formula & symmetry & method & relative energy vs. the P3m1 ordering with 13% heteroatomic pairs [meV atom⁻¹] \\
\hline
WSSe & R3m & PET-MAD-S 1.6+D3(BJ) (machine-learned potential) & -5.911 \\